Calculated properties

r2SCAN predicts that CeCo2As2 (I4/mmm) has a field gradient Vzz (Co) of -2.67 ×10²¹ V/m², a field gradient's asymmetry (Co) of 0.00, a quadrupole coupling size (Co) of 27.1 MHz, a highest NQR line (Co) of 5.81 MHz, a field gradient Vzz (As) of 14.2 ×10²¹ V/m² and a field gradient's asymmetry (As) of 0.00.